Simulation summary

With transition-state theory on r²SCAN+rVV10 (no better than guessing on published processes), we obtain for the initial uptake of MoCl5 after the inhibitor trimethoxy(propyl)silane (100 Pa; a full layer wherever it stays) on Cu₂O(100) at a bridging OH coverage of 5.6 nm⁻² (a proxy for the native oxide on Cu) versus amorphous SiO₂ at a surface OH coverage of 4.1 nm⁻² (precursor at 10 Pa) (remark: this method missed its lab check on sticking probabilities; first steps on ideal surfaces, not a film's selectivity; one patch of a glass that a learned potential made; the slab has a lower form; this approach missed its lab check on selectivity; uptake on SiO2 may be too low; uptake on oxidised Cu may be too high) a log₁₀(r(oxidised Cu)/r(SiO₂)), T = 250 °C of 1.0, a log₁₀(r(oxidised Cu)/r(SiO₂)), T = 400 °C of 1.8 and a log₁₀(r(oxidised Cu)/r(SiO₂)), T = 550 °C of 2.2.

Calculations on the gas-phase dissociation Nb(NMe2)3⁺ → Nb(NMe2)2⁺ + NMe2 with ωB97M-V//ωB97X-D3(BJ) (remark: not checked against measurements) yield a dissociation energy at 0 K of 3.91 eV.